LDA predicts that the (11-20) surface plane of Ga3In2AsSb4 (space group R3m) (6.6 Å film) has an ionization potential of 4.8 eV.

r²SCAN+SOC predicts that the (001) surface plane of SnGe3 (space group Cmcm) (6.3 Å film, hydrogen-capped) has an ionization potential of 4.7 eV.

r²SCAN predicts that the (11-20) surface of La2NiTiO6 (space group R-3) (8.3 Å film) (remark: not the ground state) has an ionization potential of 5.2 eV.

rVV10 predicts that a sheet of SnGeSe3 (space group P21/c) (2 layers) has an ionization potential of 5.4 eV.

r²SCAN predicts that the (100) surface plane of NaIO3 (space group Pnma) (12.8 Å film) has an ionization potential of 7.3 eV.

SCAN gives the (110) surface plane of Ba2PN3 (space group Cmcm) (16.4 Å film) an ionization potential of 2.4 eV.

r²SCAN+D3(BJ) gives a sheet of MoWSSe3 (space group P2_1/m) (1 layer) (remark: doubtful) an ionization potential of 5.7 eV.

LDA gives the (010) surface plane of Zn2CdTe3 (space group Imm2) (6.6 Å film) an ionization potential of 5.5 eV.

r²SCAN+SOC predicts that the (10-10) surface plane of IrNaRb2Br6 (space group P-3m1) (6.4 Å film) has an ionization potential of 4.9 eV.

r²SCAN+D4 predicts that the (100) surface plane of ZnCd4Te5 (space group I-4) (20.2 Å film) has an ionization potential of 5.4 eV.

HSE03 gives the (001) surface plane of SnPbSe2 (space group P4/nmm) (12.1 Å film) an ionization potential of 4.0 eV.

HSE06 gives a (010) film of Cu2Ag2TeO6 (about 9 Å thick (on the ordered crystal's own axes), with Cr for the outermost Cu) an ionization potential of 4.1 eV.

HSE06 gives the (010) surface plane of GaAl4P3As2 (space group Cm) (7.8 Å film) an ionization potential of 6.0 eV.

HISS predicts that the (010) surface plane of Pb6Se5 (space group C2/m) (6.3 Å film) (remark: doubtful: this k-mesh is coarse for a metal) has an ionization potential of 5.2 eV.

rev-vdW-DF2 gives the (001) surface plane of beta-AlLiH4 (10.4 Å film) an ionization potential of 6.8 eV.

LDA predicts that the (100) surface plane of GeTe (space group P4/m) (11.1 Å film) has an ionization potential of 4.8 eV.